Calculated properties

Task: estimate the DFT (r2SCAN) result for Pd5Tl2Ge [Pbam].
Answer: volume 16.9 Å³ per atom

Q: What does DFT (r2SCAN) give for TmTa2Pt15Sn2 [I4/mmm]?
A: The volume is 16.1 Å³ per atom.